Simulation summary

r2SCAN run on Ba5Si8O21 in C2/c, monoclinic finished: electron effective mass m* = 0.48 m_e
r2SCAN run on Ir4Rh5Co in P4/mmm, tetragonal finished: average volume per atom = 13.7 Å³/atom
r2SCAN run on Nb3Ti2Si4 in P21/c, monoclinic finished: nearest-neighbour Si–Si distance = 2.38 Å, shortest Nb–Si bond length = 2.51 Å, shortest Ti–Si bond length = 2.65 Å
r2SCAN+rVV10 run on MnIn2Se2S2 in C2 finished: energy above the convex hull = 37 meV/atom, atomization energy per atom = 3.69 eV/atom, mass per unit volume = 4.61 g/cm³
r2SCAN+rVV10 run on Cs2NpSnTe4 in P2/m finished: Np spin moment magnitude (with SOC) = 3.19 Bohr magnetons
r2SCAN run on yttrium trihydroxide (Y(OH)3) in R-3, rhombohedral finished: density of states effective mass for electrons = 0.53 m_e, electron effective density of states (Nc) at room temperature = 9.6e+18 cm⁻³, energy separation to the next conduction band = 1.28 eV, hole effective mass mh* = 6.7 m_e, valence band DOS mass = 10 m_e, effective DOS Nv (T = 300 K) = 7.9e+20 cm⁻³
r2SCAN run on ZnRhSrGe2 in I-4m2, tetragonal finished: PDOS(EF) of strontium 4d orbitals per eV per atom of Sr = 0.43, PDOS(EF) of rhodium 4d orbitals per eV per atom of Rh = 0.93, PDOS(EF) of zinc 3d orbitals per eV per atom of Zn = 0.023, PDOS(EF) of germanium 4s orbitals per eV per atom of Ge = 0.050, PDOS(EF) of germanium 4p orbitals per eV per atom of Ge = 0.44
r2SCAN+U run on MnSr3Sb2O9 in P-3m1, trigonal finished: average volume per atom = 13.2 Å³/atom
r2SCAN shifted to the HSE06 gap run on hafnium(IV) oxide (HfO2) in C2/m, monoclinic finished: threshold energy for direct absorption of 1 per micrometer = 6.90 eV, computed offset of the absorption onset above the band gap = 0.31 eV, threshold energy for direct absorption of 10 per micrometer = 6.98 eV, direct absorption coefficient at 589 nm = 0.00 per μm, η_max of an ideal 0.5 μm thick solar cell (direct transitions only) = 0.0 %
r2SCAN+rVV10 run on Ca2BiAs2 in P4/mbm finished: density of states at the Fermi energy = 0.29 per eV per atom
r2SCAN run on W4Ti in C2/m, monoclinic finished: Ti spin moment magnitude (with SOC) = 0.21 Bohr magnetons
r2SCAN run on In2RhNiMg2Li2 in P-4m2, tetragonal finished: formation enthalpy = -0.38 eV/atom